Simulation summary

The etch step HCl(g) → Cl (on 1 Zn) + H (on 1 S), with the surface's Zn-S parted (HCl splitting its H-Cl bond, starting over Zn and S) on bare zinc-blende ZnS(110) (1.22 nm² cell) was studied in HSE06-D3(BJ)//r²SCAN+rVV10 (remark: its k-points omit Γ, so the gap may be too wide), where its calculated HOMO–LUMO gap of the thin slab before the step, including surface states equals 4.30 eV, its vacuum-aligned HOMO level of the starting slab equals -6.94 eV, its vacuum-aligned LUMO level of the starting slab equals -2.64 eV, its calculated thin-slab band gap including surface states at the transition state equals 4.31 eV and its calculated bandgap of the thin slab with surface states in the adsorbed-product configuration equals 4.28 eV.
Within HSE06-D3(BJ)//r²SCAN+rVV10, the etch step (*Ge)GeF3 → *GeF + GeF2(g) (GeF2 leaving; once the site has reacted with 2 HF) on Ge(100)-(2×1), with one H on each dimer atom (1.28 nm² cell) (remark: r2SCAN+rVV10 missed its lab check on barriers) is found to have a reaction barrier of 1.13 eV and an overall Ea (max. rise from any state to a later one, incl. desorption) of 1.23 eV.
The N_O–Si_Hf complex in polar orthorhombic hafnium oxide in Pca21, orthorhombic (charge 0, spin 1/2, on the O site with 3 Hf at a mean 2.10 Å, about C1 symmetry, nucleus: Hf with 6 O at 2.10 to 2.22 Å and 1 N at 2.24 Å, 2.24 Å from the atom with the most spin) was studied in PBEsol on HSE06 geometries (remark: this charge is never the stable one; the electron may be partly the host's own; the isotropic part lacks core polarization), where its isotropic component of the ¹⁷⁷Hf hyperfine tensor equals -16.9 MHz and its dipolar ¹⁷⁷Hf hyperfine coupling constant T (A∥ = a_iso + 2T) equals -0.47 MHz.
Within rev-vdW-DF2, solid C12H36AsClN2Si4 (SMILES C[Si](C)(C)N([As](Cl)N([Si](C)(C)C)[Si](C)(C)C)[Si](C)(C)C) (molecular crystal, space group Pbca, 8 formula units per primitive cell) is found to have a mean r(As–Cl) of 2.312 Å, a mean r(As–N) of 1.883 Å, a mean r(Si–N) of 1.780 Å, a mean r(Si–C) of 1.882 Å, a min. intermol. H-H dist. of 2.10 Å and a closest intermolecular Cl···H contact of 2.91 Å.
An O atom (neighbours Zn at 1.96 Å (which has 4 O), Zn at 1.98 Å (4 O), Zn at 2.06 Å (5 O), In at 2.23 Å (6 O)) in amorphous In-Zn-O with In:Zn = 1:5 (defect-free, quenched sample 3) was studied in r²SCAN ΔSCF (remark: not checked against measurements; a learned potential made the glass), where its O 1s chemical shift in binding energy, referenced to the average of all O sites in the defect-free film equals -0.22 eV.
Within ωB97X-D3(BJ), the TaBr4Cl + HCl → TaBr3Cl2 + HBr protolysis transition state in the gas phase (singlet path) is found to have an absolute value of the imaginary frequency of 554 cm-1 and a q_Hirshfeld (first reactant fragment) of 0.00 e.
In on Zn's site next to interstitial H in zinc-blende ZnSe in F-43m (charge 0, C3v symmetry, local vibrational mode: the highest of 2, mainly a stretch of In-H) was studied in r2SCAN, where its fraction of the mode's kinetic energy localized on the defect's H atom equals 0.99 and its angle between ⟨111⟩ and the displacement of the defect H atom equals 0 degrees.
A Va_Si center in zircon-type ZrSiO4 (charge 0, spin 1, about C1 symmetry) was studied in HSE06 (remark: a lower, rearranged state exists; the state is in doubt), where its net spin magnetization summed over all O sites equals 1.99 electrons, its net spin magnetization summed over all Si sites equals 0.00 electrons and its net spin magnetization summed over all Zr sites equals 0.01 electrons.
Within r2SCAN, the Zr_Al–Va_N complex in wurtzite aluminum nitride in P63mc, hexagonal (charge -2, atom: Al with 3 N at 1.97 to 1.98 Å, 1.8 Å from the defect) (remark: the vacancy's electrons may be shared out unevenly) is found to have a net Bader charge on Al in the ground state of 1.48 e and a Δq_Bader(Al) relative to the pristine bulk of -0.92 e.
Within RPBE//r²SCAN+rVV10, the reaction Si2H6 → SiH3* + SiH3* (dissociative adsorption) on clean (111) surface of Al (1.10 nm² cell) (remark: r2SCAN+rVV10 missed its lab check on barriers; a lower path may exist; other bonds change too) is found to have an activation energy for the back reaction of 1.00 eV.
Within PBEsol, P substituting for Ti at the coincidence interface of C54 TiSi2(001) with Ru(0001) (one solute atom per 0.79 nm², matched at 1:3 surface cells, rotated by 29.9°, Ru strained by 2% and 1.4%, with a the shortest axis and c the longest) (remark: the same calculation in r2SCAN missed its lab check; an idealized interface, with no sites tried inside the Ru; the conductor would break within itself first) is found to have an effect of solute on work of separation, per solute atom, Rice-Wang (positive = cohesion-enhancing, negative = embrittling), TiSi2-side fracture surface carrying the solute of -1.38 eV.
Within r²SCAN-D4//ωB97X-D3(BJ), the gas-phase protolysis NiCl2 + HBr → NiBrCl + HCl (remark: the same calculation in ωB97M-V missed its lab check on activation energies; the saddle lies below the separated products) is found to have a TS enthalpy relative to isolated reactants (triplet surface, T = 298 K) of -41.2 kJ/mol.
The band of the rock of CH3 bonded to Ru and Si (mixed with the rock of CH3 bonded to Si; the 3rd highest in wavenumber of 3 such; 3 modes per cell) at the reacting site after the step SiHMe3 → SiMe3* + H* on bare Ru(0001) (1.0 nm² cell) was studied in PBEsol (remark: not checked against measurements; the product may have lower forms), where its absolute IR intensity A per cell (E-field perpendicular to the surface) equals 4.6 km/mol.
A Zn atom (with a share of the trapped electrons; neighbours O at 2.00, 2.11 and 2.12 Å; nearest metal Zn at 2.53 Å; 1.54 Å from the defect) at an O vacancy with one H 3.5 Å away (charge -1; as H on metal; the missing O was bonded to 3 In and 1 Zn; the metals nearest to the vacant site are Zn at 1.5 Å, Zn at 1.7 Å, Zn at 1.8 Å, Zn at 2.4 Å and Zn at 3.2 Å) in non-crystalline InGaZnO4 was studied in LAK on r²SCAN geometries (remark: such values missed their lab check; a learned potential made the glass; metals trap two of the electrons, and in HSE06 such forms are almost never as stable as charge +1; includes a lasting rearrangement of the glass), where its C_Q(⁶⁷Zn) equals -14.7 MHz and its EFG asymmetry parameter η equals 0.54.
Within r2SCAN, the 12 O atoms (those within 4 Å of the defect) at an O vacancy (charge +2; the missing O was bonded to 3 In and 1 Ga; nearest metals Ga at 2.3 Å, In at 2.6 Å, In at 2.6 Å, In at 2.6 Å and Zn at 2.7 Å) in amorphous multicomponent oxide with In, Ga and Zn cations in a mole ratio of 4:1:1 (remark: not checked against measurements; a learned potential made the glass; without the cell's charged background, about 0.2 eV higher per unit of positive charge) is found to have a mean initial-state ΔEB(O 1s) relative to the same atoms with no defect of 0.22 eV.
The reaction Ge-Ge + H2S → Ge-SH + H-Ge of one molecule with one Ge-Ge bond in amorphous GeSe (at one 2.72 Å bond picked as typical, with the attacked Ge bonded to 2 Se and 1 Ge, and the leaving Ge to 2 Se and 2 Ge at angles of 114°, 115° and 127° to the bond, at the transition state) was studied in r²SCAN+rVV10 (remark: a learned potential made the glass), where its imaginary normal-mode frequency with the remainder of the glass matrix immobilized equals 423 cm-1, its r(Ge_attacked···Ge_leaving) equals 3.10 Å, its interatomic distance from the attacked Ge center to the S of the reacting molecule equals 2.46 Å, its distance between the attacking molecule's sulfur and the transferring hydrogen equals 1.62 Å and its interatomic distance between the departing Ge and the migrating H equals 1.76 Å.
The etch step COF2(g) → COF (on 1 Si) + F (on 1 Si) (COF2 breaking its C-F bond) on bare Si(111)-(2×2) with adatoms and rest atoms (1.54 nm² cell) was studied in r²SCAN+rVV10, where its zero-point correction to the adsorption energy before reaction equals 0.01 eV and its difference in zero-point vibrational energy between the product and the separated reactants equals -0.01 eV.
Within LAK on r²SCAN geometries, a Ga atom (bonded to 5 O; to 4 O without the defect; 2.39 Å from the defect) at an O vacancy holding two H (charge +2; as one H on metal and a hydroxyl; the missing O was bonded to 2 Ga and 1 Zn; nearest metals Ga at 1.8 Å, Ga at 1.9 Å, Zn at 2.6 Å, Ga at 2.9 Å and Ga at 3.7 Å) in amorphous multicomponent oxide with In, Ga and Zn cations in a mole ratio of 1:4:1 (remark: such values missed their lab check; a learned potential made the glass) is found to have a nuclear quadrupole coupling constant C_Q of ⁷¹Ga of -23.0 MHz.
the reaction Si2H6* → SiH3SiH2* + H* on Si-terminated tetragonal WSi2(112) precovered with 9.6 Si per nm² (1.24 nm² cell) was studied in RPBE//rev-vdW-DF2 (remark: the surface itself rearranges; the reactant is unbound in this method, so this means little), where its activation barrier relative to the adsorbed reactant equals 0.21 eV.
the gas-phase ion-pair formation e⁻ + ScEt2(NH2) → ScEt2⁺ (rearranged) + NH2⁻ + e⁻ was studied in CCSD(T)//ωB97X-D3(BJ) (remark: not checked against measurements), where its thermodynamic threshold (T = 0 K) equals 9.13 eV.
Within HSE06 ΔSCF on r²SCAN geometries, a Zn atom (neighbours O at 1.83, 1.95 and 1.95 Å; nearest metal Zn at 2.76 Å; 3.89 Å from the defect) at an O vacancy (charge +2; the missing O was bonded to 2 Ga and 1 Zn; nearest metals Zn at 2.3 Å, Ga at 2.9 Å, Ga at 2.9 Å, Zn at 3.0 Å and Zn at 3.2 Å) in amorphous Ga-Zn-O with Ga:Zn = 1:5 (remark: not checked against measurements; a learned potential made the glass; includes a lasting rearrangement of the glass; without the cell's charged background, about 0.2 eV higher per unit of positive charge) is found to have a Zn 2p chemical shift in binding energy, referenced to the average of all Zn sites in the defect-free film of 0.72 eV.
The V_C–S complex in titanium carbide (TiC) in Fm-3m, cubic (S next to 6 Ti) was studied in PBEsol on rescaled r²SCAN geometries (remark: not checked against measurements; the lowest interstitial has a host atom off its site, which may take a high barrier to reach; in the undisturbed crystal it would dissolve less, bind to vacancies much more strongly and perhaps move faster), where its ZPE-uncorrected E_bind(S_i–vacancy) with attraction taken as positive equals 3.72 eV and its energy released when the vacancy captures an interstitial S atom (positive if exothermic, with r²SCAN zero-point correction) equals 3.72 eV.
The band of the symmetric C-H stretch of CH3 bonded to N (6 modes per cell) at the reacting site after the step O-H* + Mo(NMe2)4 → O-Mo(NMe2)3* + HNMe2 on α-cristobalite SiO2(101) with 4.9 single silanols per nm² (1.6 nm² cell) was studied in PBEsol (remark: not checked against measurements; the product may have lower forms), where its absolute IR intensity A per cell (E-field perpendicular to the surface) equals 74 km/mol.
A Ga atom (bonded to 5 O at 1.88 to 2.10 Å) (the higher in coupling of 2 such) in amorphous multicomponent oxide with In, Ga and Zn cations in a mole ratio of 2:1:1 (defect-free, quenched sample 8) was studied in HSE06 on r²SCAN geometries (remark: such values missed their lab check; a learned potential made the glass), where its nuclear quadrupole coupling constant C_Q of ⁷¹Ga equals -17.2 MHz.
Within PBEsol on r²SCAN+rVV10 geometries, a vacuum-separated ZrO2 (110) slab containing 6 cation planes and constructed from the tetragonal structure (space group P42/nmc) (indexed on a 3.6 × 3.6 × 5.2 Å cell, with 1 NH3 taken up on each face per 26 Å² cell) (remark: not checked against measurements; the bare film is only metastable; it may have no barrier to the lower form; only metastable) is found to have an energy of adsorption on the initially bare film, per NH3 (negative when energetically favoured) of -1.107 eV.
Within r²SCAN + one-dimensional multiphonon theory with HSE06 coupling, the Va_C–H_i complex in cubic diamond (carbon) (net spin 0 μB at charge +1 and 1 μB at charge 0) (remark: may be a broken-symmetry spin state; other routes probably dominate; such values missed their lab check badly, and real capture can be far faster) is found to have a hole capture cross section by direct multiphonon emission at room temperature for the defect in charge state 0 of 3.2e-15 cm².
A freestanding 1.25-nm-thick (0001)-oriented thin film of palladium silicide (Pd2Si) in P-62m, hexagonal (7 atomic layers, both faces Pd/Si-terminated and cut 1.75 Å above the next Pd/Si layer) was studied in PBEsol on rescaled r²SCAN geometries (remark: not checked against measurements), where its per-atom excess energy E_exc vs. bulk (0 K, extra atoms vs. diamond Si) equals 0.216 eV/atom and its excess energy per unit nominal surface area at 0 K with diamond-structure silicon as the reference for surplus atoms equals 1.54 J/m^2.
Within r²SCAN-D4//ωB97X-D3(BJ), the gas-phase proton-transfer reaction IrF6 + CH3SH → Ir(CH3S)F5 + HF (remark: the same calculation in ωB97M-V missed its lab check on transition metals' reaction enthalpies; spin-contaminated; a ground state's spin is unsure; strong spin-orbit coupling is left out) is found to have a reaction enthalpy ΔHr (298 K) of -80.1 kJ/mol.
Within harmonic transition-state theory on rev-vdW-DF2, HCOOH* → HCOO* + H* on Cp-precovered Ir(211) (1.6 Cp/nm²) (1.82 nm² cell) (remark: this method missed its lab check on clean surfaces' barriers) is found to have a log10(kf/s⁻¹) at 200 °C of 13.0, a log10(kf/s⁻¹) at 300 °C of 13.0, a log10(kf/s⁻¹) at 400 °C of 13.0 and a common logarithm of the rate constant of the back reaction in s⁻¹ per site, at 300 °C and unit coverages of 2.1.
Within HSE06 on r²SCAN geometries, an In atom (bonded to 5 O at 2.04 to 2.38 Å) in amorphous In-Ga-Zn oxide (In:Ga:Zn = 2:3:1) (defect-free, quenched sample 5) (remark: such values missed their lab check, which had only other elements; a learned potential made the glass; the sign means little, as η is near 1) is found to have a quadrupole coupling constant C_Q of ¹¹⁵In of -255 MHz.
A Cu_Ga center in zinc-blende gallium phosphide (charge 0, spin 1, about C3v symmetry, nucleus: Ga with 4 P at 2.34 to 2.37 Å, 3.9 Å from the atom with the most spin, mean of 3 alike) was studied in PBEsol on HSE06 geometries (remark: sensitive to the k-mesh; rough, as it's sensitive to the k-mesh; the isotropic part lacks core polarization), where its ⁶⁹Ga isotropic hyperfine coupling equals -12.0 MHz and its b(⁶⁹Ga) (axial hf term, A∥ = a + 2b) equals -0.39 MHz.
Within HSE06, an O-vacancy defect with H and F added, near the a-HfO2/a-SiO2 heterointerface (0.3 Å into the amorphous HfO2 from interface 1) (remark: one site in one model) is found to have a total spin moment in charge state -2 of 0.00 μ_B.